Computed values

A surface Si atom (bonded to 4 O, and to O of the adsorbate; 3.2 Å below the adsorbate-free surface's top heavy atom) beside intact adsorbed AlMe2(OiPr) on CH3-functionalized a-SiO2 with 4.1 Si-CH3 sites per nm² (surface concentration Γ = 0.69 nm⁻²) was studied in r2SCAN+rVV10 (remark: one small patch, and a learned potential made the glass), where its smallest bond length d(Si–O) equals 1.64 Å, its length of the longest silicon–oxygen bond equals 1.87 Å and its Si(surface)-O(adsorbate) bond distance equals 1.76 Å.